Task: estimate the r2SCAN+rVV10 result for C12H15ClN4O7 [P-1, #2].
Answer: nearest-neighbour bond length d(H–O) 0.97 angstrom, nearest-neighbour bond length d(H–N) 1.02 angstrom, nearest-neighbour bond length d(C–H) 1.08 angstrom, nearest-neighbour bond length d(C–O) 1.21 angstrom, nearest-neighbour bond length d(C–N) 1.31 angstrom and closest C–C contact distance 1.39 angstrom

Q: What does r2SCAN+rVV10 give for K8PaO6 [R-3, #148]?
A: The nearest-neighbour bond length d(Pa–O) is 2.23 angstrom and the nearest-neighbour bond length d(K–O) is 2.53 angstrom.